monoclinic Zn2Sn2Sb3P [C2, monoclinic] (temperature: 600, carriers: electrons, doping: 19) was studied in r²SCAN, where its polar optical phonon (POP) fraction of intrinsic electron scattering at 600 K equals 77 %, its electron POP scattering rate at 600 K (undoped crystal) equals 10.7 per ps, its CBM deformation potential E_def equals 4.8 eV and its ε∞ (AMSET input) equals 15.9.
orthorhombic SrAg2GeSe4 [I222, orthorhombic] was studied in AMSET without the carriers' screening of phonons (r²SCAN's bands fitted to HSE06's, with spin-orbit coupling), where its polar optical phonon (POP) fraction of intrinsic electron scattering at 600 K equals 97 %, its thermoelectric power factor (PF) anisotropy ratio, best/worst axis, with electron doping optimised for the best axis (AMSET, T = 600 K) equals 1.7, its AMSET power factor at 600 K and optimal electron doping along the most favourable axis equals 5.9 μW/(cm K²), its electrical conductivity at an electron concentration of 10¹⁹ cm⁻³ and 600 K (AMSET) equals 65 S/cm and its electron drift mobility μ computed using AMSET at a carrier density of 10¹⁹ cm⁻³ and 600 K equals 40 cm2/V·s.